CoCr6Mn2 (Immm) by PBEsol+DMFT -> maximum dynamically screened moment of a d shell in the paramagnetic state 0.829 Bohr magnetons, largest instantaneous d-shell magnetic moment 1.991 Bohr magnetons, quasiparticle mass enhancement 1.665
Ba3Pd7In2 (C2/m), Tl substituting for In, 1 in 6 by PET-OMAD-S (machine-learned potential) -> substitution energy 0.61 eV
Pd2Te3 (R-3c) by HISS -> calculated bandgap energy 0.00 eV
Bi4Ga4CdS (010) surface (R3m), 8.9 Å film by DFT-HSE06 -> electron affinity (EA) 3.62 eV
Ga3CoTi2 (10-10) surface (P6_3/mmc), 13.0 Å film by HISS -> calculated bandgap energy 0.00 eV
Bi4MgO8 (P-1) by MACE-MPA-0 (machine-learned potential) -> G_VRH 34.81 GPa, Hill Young's modulus E_H 90.78 GPa, Poisson's ratio (Hill) 0.304
ordered PtSe1.4Te0.6 (Cm), 2D form, 2 layers by rVV10 (remark: doubtful) -> E_vac − E_F 5.18 eV
ZnAg2SiO4 (Pc), Si-site Cr (Cr_Si), 1 in 4 by DFT-HSE06 -> substitution energy 3.50 eV